First-principles data

[r²SCAN+rVV10] clean Rh(111) surface, surface Rh atom (bonded to 9 Rh, and to C and Al of the adsorbate; 0.2 Å above the adsorbate-free surface's top heavy atom) beside intact adsorbed AlMe2(OiPr), adsorbate coverage of 1.01 per nm² (remark: partly dissociated, with a bond stretched by over 18%; at best metastable, as a reacted form is lower): d_min(Rh–Rh) = 2.66 Å, maximum Rh–Rh bond length = 2.82 Å, substrate–adsorbate bond distance d(Rh–C) = 2.14 Å, substrate–adsorbate bond distance d(Rh–Al) = 2.50 Å